First-principles data

S-for-Ni substitution at the coincidence-site-lattice interface of NiSi$_2$(111) (Si-terminated) and TaN(0001) (WC-type, Ta-terminated), one solute atom per 0.88 nm², matched at 7:12 surface cells, rotated by 10.9°, TaN strained by -1% and -1% / r²SCAN (remark: not checked against measurements; an idealized interface, with no sites tried inside the TaN; the host has moments that may be an artifact; the conductor would break within itself first) / impurity segregation energy to the cleaved TaN face from substitutional solution in bulk NiSi$_2$ (negative favours segregation) -6.12 eV
hydroxylated α-Al2O3(1-102), with 4.1 terminal OH and 4.1 bridging OH per nm², Cl atom (bonded to Al of the surface; accepting 2 H bonds from O) of reacted SiMe3Cl (split into C3H9Si (on O) and Cl (on Al)), coverage 0.82 per nm² / r2SCAN ΔSCF on r2SCAN+rVV10 geometries (remark: its lab check passed, but had no case like this; other products may be lower) / Cl 2p3/2 binding energy (referenced to the vacuum level of the adsorbate-free surface, calibrated to one measured line) 203.63 eV
zinc-blende gallium monophosphide, substitutional W on the Ga site (W$_{Ga}$), charge +1, spin 1, about Td symmetry, nucleus: P with 4 Ga at 2.35 to 2.37 Å, 5.94 Å from the atom with the most spin, mean of 12 alike / PBEsol on HSE06 geometries (remark: the isotropic part lacks core polarization; in a test radical the isotropic part was over 25% off the all-electron value) / isotropic hfcc a(³¹P) 5.09 MHz / dipolar ³¹P hyperfine coupling T (A∥ = A$_{iso}$ + 2T) 1.05 MHz
amorphous multicomponent oxide with In, Ga and Zn cations in a mole ratio of 2:3:1, Ga atom (bonded to 4 O at 1.81 to 1.90 Å), defect-free, quenched sample 8 / r2SCAN with semicore states (remark: such values missed their lab check; a learned potential made the glass) / nuclear quadrupole coupling constant C_Q of ⁷¹Ga -21.8 MHz